Simulation summary

Crystal  System  Method  Remark  dTS(N-H), breaking bond [angstrom]  ν‡ (magnitude of the imaginary frequency, fixed slab) [cm^-1]  Q_ads^TS (Bader, net) [e]  Zero-point energy correction to the forward activation energy [eV]
surface reaction Ti(NH₃)Br₄_ads → Ti(NH₂)Br₄_ads + H_ads on TiN(100), N/Ti termination  -  rev-vdW-DF2  a much lower path may exist  1.40  1418  -0.71  -0.16
CH₃NH(a) → CH₃N(a) + H(a) on the Ru(0001) facet  -  rev-vdW-DF2  -  1.35  1011  -0.43  -0.16
NH(a) → H(a) + N(a) on the Rh(111) surface with a preadsorbed NH layer of areal density 6.0 nm⁻²  simulation cell of 1.01 nm² in the surface plane  rev-vdW-DF2  the layer rearranges into a higher form than its reference, and a lower one may exist  1.50  1054  -0.58  -0.16
Mo(NH₃)Cl₃* decomposition to Mo(NH₂)Cl₃* + H* over Mo/N-terminated β-Mo₂N(001)  -  rev-vdW-DF2  -  1.30  1050  -1.01  -0.17